DFT results

Crystal & Case & Functional & Density of states within about 0.2 eV of the Fermi level [states/eV per atom] & Largest spin moment on one atom [μB] \\
\hline
Heusler VCo2Si (110) & 4.0 Å thin film & DFT (PBE) & 0.932 & 0.277 \\